Formula & Space group & Case & Functional & Remark & Substitution energy E$_{sub}$ [eV] \\
\hline
In2PSb & R3m & S substituting for Sb, 1 in 7 & PBE & doubtful: it includes the strain energy of another functional's geometry & -0.68 \\
ordered Sn$_{0.75}$Ge$_{0.25}$O$_2$ & C2/m & Sb substitutional on Sn (SbSn) (site 1 of 2), 1/12 substitution & r2SCAN+rVV10 & - & 1.87 \\
ordered InAs$_{0.5}$P$_{0.5}$ & P-4m2 & C substitutional on P (CP) (site 1 of 2), 1/6 substitution & PET-OMAD-S+D3(BJ) (machine-learned potential) & - & 3.09 \\
WSSe & P3m1 & Sb substitutional on Se (SbSe) (site 2 of 4), 1/12 substitution & PBEsol & doubtful: it includes the strain energy of another functional's geometry & 2.34 \\
Sn$_2$SiGe$_3$ & P3m1 & Ga substitutional on Sn (GaSn) (next to 4 Ge), 1/8 substitution & PET-OMat-S (machine-learned potential) & - & -0.16 \\
BiSb$_3$Te$_6$ & P1 & As substitutional on Te (AsTe) (site 3 of 6), 1/18 substitution & PET-OMat-S+D3(BJ) (machine-learned potential) & - & 0.69 \\
NiCoSi$_4$ & R-3m & Ga substitutional on Si (GaSi) (10-fold site), 1/16 substitution & PBE & doubtful: it includes the strain energy of another functional's geometry & 0.40 \\
CoLi$_2$Cl$_4$ & Cmmm & Fe substitutional on Co (FeCo), 1/4 substitution & PBEsol & doubtful: the cells may be in different spin or electronic states, so their differences needn't come from the stated change & -0.63 \\